| Formula | Method | Carbon-hydrogen distance in the activated complex (bond being broken) [angstrom] | Transition-state imaginary-mode wavenumber with immobile slab atoms, sign dropped [cm-1] | net adsorbate charge at the transition state from Bader analysis [e] | Zero-point vibrational energy correction to the forward reaction barrier [eV] |
|---|---|---|---|---|---|
| CH₃CH₂CH₃* → CH₃CH₂CH₂* + H* on the Al-terminated NiAl(100) surface | rev-vdW-DF2 | 1.48 | 1282 | -0.75 | -0.17 |